{"formula": "unpassivated Si(100) reconstructed into asymmetric dimers with p(2×2) periodicity", "case": "band of the antisymmetric C-H stretch of CH3 bonded to C (mixed with the antisymmetric C-H stretch of CH3 bonded to N; 8 modes per cell) at the reacting site after the step Hf(NEtMe)4 → Hf(NEtMe)3* + NEtMe*, lateral cell size 1.2 nm²", "xc": "DFT-PBEsol", "remark": "not checked against measurements; the product may have lower forms; rough, from few k-points", "in-plane IR intensity per cell (x + y) [km/mol]": 200}
{"formula": "amorphous SiO2 with 2.1 OSiMe3/nm² and 2.1 OH/nm²", "case": "band of the bend of OH bonded to Si (mixed with the motion of the slab's own bonds; Si-O stretch of OH bonded to Si; one mode per cell), lateral cell size 1.5 nm²", "xc": "DFT-PBEsol", "remark": "not checked against measurements; one small patch, and a learned potential made the glass", "surface-normal component of the infrared intensity per cell [km/mol]": 0.3}